Simulation summary

1. La4Mg3Ga [R-3m], +3% uniaxial strain along [1-100]: hybrid DFT (HSE06) (remark: without LO-TO splitting) ω_max(Γ) 201 cm^-1
2. BSi2As [I-42d], at 1.5 GPa: PET-OMAD-S (machine-learned potential) (remark: without LO-TO splitting) ω_max(Γ) 767 cm^-1